First-principles data

Q: What does SevenNet-0 (machine-learned potential) give for a neutral iron-on-germanium antisite defect in tetragonal ThFe$_2$Ge$_2$ (I4/mmm) (supercell size: 25 atoms, reference: pure elements)?
A: The ΔE$_f$ is 1.23 eV.

Q: What does MS0 give for monoclinic Sr$_2$Ir$_2$Sn (C2/c) (remark: doubtful: it includes the strain energy of another functional's geometry)?
A: The ΔE$_f$ is -0.40 eV atom⁻¹.

Task: estimate the r2SCAN result for orthorhombic TiTaCo$_2$Ni$_4$ (Pmm2).
Answer: total magnetic moment per atom 0.31 Bohr magnetons per atom

Task: estimate the PBEsol result for monoclinic NbV$_3$O$_8$ (C2/m) (remark: doubtful).
Answer: ΔE$_f$ -2.36 eV atom⁻¹

Task: estimate the PET-MAD-S 1.6 (machine-learned potential) result for tetragonal Hf$_2$PdCu (P4/mmm).
Answer: shear modulus (VRH average) 25.93 GPa, VRH Young's modulus 73.14 GPa, single-crystal elastic constant C11 154.1 GPa, single-crystal elastic constant C12 138.9 GPa, single-crystal elastic constant C13 126.5 GPa and single-crystal elastic constant C33 140.5 GPa

Task: estimate the PBEsol result for trigonal Ta$_2$VO$_6$ (P-31m).
Answer: total magnetic moment per atom 0.33 Bohr magnetons per atom

Task: estimate the LDA result for triclinic Co$_4$Al$_5$Si (P-1).
Answer: density of states N(E) averaged over approximately E$_F$ ± 0.4 eV 0.576 states/eV per atom

Task: estimate the r2SCAN result for a substitutional zirconium impurity at the titanium site in cubic Ti$_2$WAl (Fm-3m) (substitution level 1/16).
Answer: energy of substitution 0.53 eV